Q: What does r²SCAN give for Re₂Os₂Ir (Cmcm)?
A: The theoretical VBM–CBM gap is 0.0 eV.

Q: What does r²SCAN give for Li₂CaMgF₆ (I4₁/acd)?
A: The theoretical minimum direct band gap is 8.19 eV.

Q: What does HSE06 give for Be₇Te₅Se₂ (C2)?
A: The average volume per atom is 21 Å^3/atom.

Task: estimate the r²SCAN result for Fe₃CdAlB₃ (Cmcm).
Answer: average volume per atom 11 Å^3/atom

Task: estimate the r²SCAN result for Sr₂Pt₂In (C2/c).
Answer: magnetic moment per atom 0.0 μ_B/atom

Q: What does PBEsol give for Ga₃InAs₃Sb grown cation-first on AlGa₃Sb₄ that is strained by +1%?
A: The barrier strain magnitude is 5.21 %.

Task: estimate the HSE (33% exact exchange) defect energies with PBEsol corrections in mass action result for zinc-doped InAs containing 47 mol% GaAs, with a dopant concentration of 10^19.3 cm⁻³, after growth in 10^−1 bar of hydrogen at 600 °C and anion share 0.9 followed by annealing at 400 °C.
Answer: log10 hole carrier concentration (cm-3) 19.30 and decimal logarithm of the compensation charge density in cm⁻³ 17.34

Task: estimate the PBE result for a (0001)-oriented surface of BaLa₄Y₅ (P-3m1).
Answer: surface energy per unit area 0.4 J m-2

Task: estimate the PBEsol's harmonic phonons result for 4H-SiC (P6₃mc).
Answer: fixed-lattice zero-point renormalisation (ZPR) of the bandgap -183 meV and phonon-induced band gap shift at 300 K excluding thermal expansion -214 meV

Q: What does r2SCAN+rVV10 give for NbReO₆ (C2)?
A: The formation enthalpy is -2.2 eV atom⁻¹.

Task: estimate the r²SCAN result for SrThSc₂Si₂ (P4/nmm).
Answer: ⟨γ⟩_Wulff 0.67 J m-2, percentage of total facet area from the dominant form in the equilibrium morphology 58 %, flatness of the crystal's equilibrium form 2.92, elongation of the crystal's equilibrium form 1, sphericity of the Wulff shape 0.76 and ΔEf (5 nm particle) -0.416 eV atom⁻¹

Task: estimate the r²SCAN result for Cu₇Hg₂Ga₇Cl₃₂ (P1).
Answer: average volume per atom 26 Å^3/atom

Task: estimate the r2SCAN+D4 result for the (010) surface of GaAlTeSe (Fmmm) (another cut) (remark: may be polar).
Answer: surface energy per unit area 0.6 J m-2

Q: What does r²SCAN give for the (001) surface of CsPd2Pb2 (I4/mmm) (another cut)?
A: The surface energy per unit area is 0.4 J m-2.

Task: estimate the PBE-D3(BJ) result for zeolitic SiO₂ of FER topology under 3.5 bar at 264 K.
Answer: energy relative to the quartz analog 10.3 kJ/mol per T

Task: estimate the PBEsol result for the type-B CoSi₂/Si interface with 1/3 ML Al in plane 1 and a doping concentration of 3 × 10²⁰ cm⁻³.
Answer: interfacial work of separation 3.10 J m-2 and Fermi-level penetration into the slab's own bands 0.00 eV

Q: What does our DFT code (PBE-D3) give for HF with O=C(O)C(F)(F)C(F)(F)F at 120 °C and 3000 Pa (remark: the pressure is the additive's, beside 1,000 Pa of HF)?
A: The helper-assisted transition-state energy on nitride is -0.66 eV, the fractional contribution of the additive to the nitride etch rate is 0.98, the saddle-point energy on oxide with the helper molecule is 0.04 eV and the log₁₀ of the selectivity S for nitride is 8.06.

Task: estimate the DFT code (PBEsol) result for Ge: germanium with 2 C and 1 N added, and 4 Ge removed, in charge state −1, structure 1f0c9b.
Answer: net change in energy since the start 1.05 eV

Q: What does r2SCAN+rVV10 give for a (01-1)-oriented surface of RaUO₄ (P-1)?
A: The surface energy per unit area is 0.3 J m-2.

Q: What does VASP (HSE06, coarse mesh) give for GaIn3As4 at −1.3% strain?
A: The second-order radiative rate coefficient B is 0.694 10⁻¹⁰ cm³/s, the log10 of the direct electron Auger coefficient Cn is -28.34 cm⁶/s and the energy of the lowest X or L valley above the Γ valley is 0.569 eV.

Q: What does r2SCAN+rVV10 give for a (101)-oriented surface of Pa₃Bi (I4/mmm)?
A: The vacuum work function is 3.8 eV.

Task: estimate the PET-MAD, by classical dynamics result for Ba₂ZrSnO₆ (Fm-3m) (element: O, temperature: 1200, vacancies: 2).
Answer: activation energy for O diffusion with 2% O vacancies from MD with a universal potential 1.36 eV

Task: estimate the r²SCAN result for Li₂HfTeO₆ (R3).
Answer: average volume per atom 11 Å^3/atom

Q: What does r²SCAN give for SrNbF₇ (P312)?
A: The magnetic moment per atom is 0.0 μ_B/atom.